Computed values

crystal & symmetry & case & theory & remark & result \\
\hline
Au3CuIn2Sn6 & P-3m1, trigonal & (10-10) slab, t_film = 7.6 Å & rev-vdW-DF2 & - & density of states N(E) averaged over approximately E_F ± 0.2 eV 0.338 states/eV per atom \\
Sn2Ge5Se2Te5 & Cm, monoclinic & neutral Sn(Ge) (site 4 of 5), 42-atom supercell & hybrid DFT (HSE06) & - & computed largest energy gap near the Fermi level 0.645 eV; computed energy separation between the highest filled and lowest empty states 0.645 eV \\
ScAg8 & I4/mmm, tetragonal & (110) slab, t_film = 18.3 Å & DFT (r2SCAN) & - & WF 4.16 eV \\
CoNi5 & P4/mmm, tetragonal & (101) slab, t_film = 4.8 Å & DFT (PBEsol) & - & surface formation energy 2.73 J/m^2 \\
Fe5AlSi4 & P4/mmm, tetragonal & - & DFT (r2SCAN) & - & density of states N(E) averaged over approximately E_F ± 0.2 eV 0.230 states/eV per atom \\
Bi2STeCl2 & P3m1, trigonal & Sb(Te), 25% Sb doping & r2SCAN+rVV10 & doubtful: the moment doesn't fit the electron count, so bands are partly filled on this k-mesh & net spin magnetisation per cell 0.556 μB; maximum site-projected spin moment 0.126 μB \\
ZrHfS3Te & Cm, monoclinic & - & r2SCAN+D3(BJ) & - & computed bandgap 0.00 eV \\
Y4RuPt3 & P4/mmm, tetragonal & (110) slab, t_film = 4.8 Å & hybrid DFT (HSE06) & - & density of states N(E) averaged over approximately E_F ± 0.2 eV 0.494 states/eV per atom \\
La4SbSe2S & Imma, orthorhombic & (110) slab, t_film = 6.1 Å & DFT (PBEsol) & - & WF 3.02 eV \\
RuPdSb & F-43m & - & hybrid DFT (HSE06) & - & computed bandgap 0.00 eV \\
ZrTaCo4 & F-43m, cubic & Al(Co), sublattice concentration 1/16 & hybrid DFT (HSE06) & doubtful: it includes the strain energy of another functional's geometry & substitution energy -0.76 eV \\
HfTi5Ga6 & Immm & (001) surface, 11.9 Å film & DFT (r2SCAN) & - & average nearest-neighbor distance 2.776 Å; separation of the film's two opposite outermost atomic planes 10.12 Å; minimum atomic pair distance r_min 2.735 Å \\
cubic quadruple perovskite LaMn7O12 & - & neutral V(Mn) (4-fold site), 40-atom supercell & BEEF-vdW & - & density of states N(E) averaged over approximately E_F ± 0.4 eV 0.210 states/eV per atom; spin polarization near the Fermi level 80.69 %; net spin magnetisation per cell 49 μB; maximum site-projected spin moment 3.823 μB \\
Ga4Al2AsSb5 & C2, monoclinic & - & PET-OMAD-S (machine-learned potential) & - & G_VRH 28.44 GPa; Young's modulus (Voigt–Reuss–Hill average) 71.89 GPa; Poisson's ratio (Hill) 0.264; Vickers hardness predicted by an empirical model 4.295 GPa; v_L (polycrystal) 4.173 km/s; polycrystalline transverse sound velocity 2.364 km/s \\
hexalithium uranate (Li6UO6) & R-3m, rhombohedral & N(O), sublattice concentration 1/24 & DFT (PBEsol) & - & unit-cell parameter a 8.360 Å; cell length c 7.361 Å; average distance from the impurity site to the 5 nearest atoms 2.025 Å; volume change per atom 0.117 % \\
TiTaNi2Al4 & Pmm2, orthorhombic & - & DFT (r2SCAN) & - & density of states N(E) averaged over approximately E_F ± 0.4 eV 0.642 states/eV per atom; G_VRH 58.46 GPa; Young's modulus (Voigt–Reuss–Hill average) 155.2 GPa; Poisson's ratio (Hill) 0.327; v_L (polycrystal) 5.874 km/s; polycrystalline transverse sound velocity 2.976 km/s \\
CoAl6Ge2 & P31m, trigonal & neutral V(Al) (10-fold site), 27-atom supercell & r2SCAN+SOC & - & density of states N(E) averaged over approximately E_F ± 0.4 eV 0.293 states/eV per atom \\
ZrMoS2Te2 & Cm, monoclinic & ultrathin sheet, 2-layer stack & r2SCAN+D3(BJ) & - & density of states N(E) averaged over approximately E_F ± 0.2 eV 0.681 states/eV per atom \\
SnGeTeS3 & P1, triclinic & - & PBEsol+D3 & doubtful: it relaxed to a cell whose proportions differ from the given one's by over 8% & cell volume per atom 26.4 A^3/atom \\
Pd4AuCu & P4/mmm & (110) surface, 11.7 Å film & PET-OMat-S (machine-learned potential) & - & surface formation energy 1.44 J/m^2 \\
La5Si3O & Fmmm, orthorhombic & Sb(Si) (9-fold site), sublattice concentration 1/12 & DFT (PBEsol) & - & density of states N(E) averaged over approximately E_F ± 0.4 eV 0.817 states/eV per atom \\
In2Ga2AsSb3 & P3m1, trigonal & (11-20) slab, t_film = 8.8 Å & hybrid DFT (HSE06) & doubtful: it includes the strain energy of another functional's geometry & surface formation energy 0.31 J/m^2 \\
Ru3Ir & P-6m2, hexagonal & (11-20) slab, t_film = 5.4 Å & DFT (PBEsol) & - & WF 4.70 eV \\
WRu3Si2 & P4/mmm, tetragonal & Ge(Si), 5.56% Ge doping & hybrid DFT (HSE06) & doubtful & density of states N(E) averaged over approximately E_F ± 0.4 eV 0.273 states/eV per atom \\
IrAlO4 & Cmmm & - & MACE-MPA-0 (machine-learned potential) & - & G_VRH 61.91 GPa; Young's modulus (Voigt–Reuss–Hill average) 166.0 GPa; Poisson's ratio (Hill) 0.341; v_L (polycrystal) 5.759 km/s; polycrystalline transverse sound velocity 2.833 km/s; θ_D from the mean sound velocity 437.3 K \\
RuRh2Pt & I4/mmm, tetragonal & (100) slab, t_film = 3.8 Å & DFT (r2SCAN) & - & average nearest-neighbor distance 2.549 Å; separation of the film's two opposite outermost atomic planes 2.323 Å; minimum atomic pair distance r_min 2.545 Å \\
TiMo5IrAg & Pmm2 & Cd substituting for Ag, 1 in 4 & DFT (r2SCAN) & - & substitution energy -0.15 eV \\
YFBr2 & - & ultrathin sheet & hybrid DFT (HSE06) & - & computed largest energy gap near the Fermi level 5.031 eV; computed energy separation between the highest filled and lowest empty states 5.031 eV \\
Y4PtAl3 & Pmm2 & neutral Al vacancy (site 2 of 3), 32-atom cell & DFT (r2SCAN) & - & density of states N(E) averaged over approximately E_F ± 0.4 eV 0.835 states/eV per atom \\
Ga6As5Sb & Pmm2 & - & DFT (r2SCAN) & - & computed largest energy gap near the Fermi level 0.499 eV; computed energy separation between the highest filled and lowest empty states 0.499 eV \\
TaNiTe2 & Pmna, orthorhombic & ultrathin sheet, thickness 1 layer & r2SCAN+rVV10 & - & WF 4.42 eV \\
titanium dibromide (TiBr2) & C2/m, monoclinic & ultrathin sheet, 2-layer stack & rVV10 & - & CBM depth below vacuum 4.31 eV \\